{"compound": "In2AlPAs2", "space_group": "I-4m2, tetragonal", "method": "DFT (PBE)", "lowest optical phonon at the zone centre (negative if imaginary) [cm⁻¹]": 57.79}